First-principles data

Sn on Ga's site with added H near the interface of amorphous Al2O3 on amorphous InGa3Zn2O8, 0.7 Å into the amorphous InGa3Zn2O8 from interface 1
functional: r2SCAN
remark: one site in one model; a metastable level in HSE06; the glass itself may hold the carrier; the same calculation in HSE06 missed its lab check
(+1/0) charge transition level above the VBM of amorphous InGa3Zn2O8: 1.13 eV